DFT results

When a trigonal Ti3VAl2N2(01-11) slab [P3m1, trigonal] is calculated with r2SCAN meta-GGA, the surface energy is 2.0 J/m2.

When the (11-24) surface of SrCuBi [P63/mmc] is calculated with r2SCAN+rVV10, the surface energy is 0.8 J/m2.

We ran r2SCAN+D4 on an orthorhombic Hf4Bi3Te(0 0 1) slab [Pmmn, orthorhombic] and found that its surface energy is 0.2 J/m2.

When a triclinic AgGa7Si8O28(1 0 -1) slab [P1, triclinic] is calculated with r2SCAN meta-GGA (remark: may be polar), the surface energy is 1.1 J/m2.

When the (001) surface of Ag4CdGe2S7 [Cc] is calculated with r2SCAN meta-GGA, the surface energy is 0.3 J/m2.

We ran GGA-PBEsol on an orthorhombic TiTa2C3(1 0 3) slab [Immm, orthorhombic] and found that its surface energy is 1.9 J/m2.

We ran r2SCAN meta-GGA on a Heusler Co2VSi(3 3 1) slab and found that its surface energy is 2.6 J/m2.

We ran r2SCAN meta-GGA on a defect chalcopyrite HgAl2S4(1 0 0) slab and found that its surface energy is 0.5 J/m2.